Calculated properties

Crystal & Space group & System & Method & Result \\
\hline
(010) ordered Si$_{0.5}$Ge$_{0.5}$ surface & Cm, #8 & 4.0 Å film, hydrogen-capped & DFT (PBE) & IP 5.04 eV \\
LaNi4Pt & Cmmm & - & SevenNet-l3i5 (machine-learned potential) & formation energy per atom -0.46 eV atom⁻¹ \\
Ta$_2$V$_3$Mn & R$\bar{3}$m, #166 & Ti at the Ta position, 25% Ti & DFT (PBE) & near-Fermi-level density of states (DOS, window half-width ≈ 0.4 eV) 0.647 states/eV per atom \\
NbSiAs & P4/nmm & (100) surface, 13.9 Å film & MACE-MPA-0 (machine-learned potential) & surface energy γ 1.87 J m⁻² \\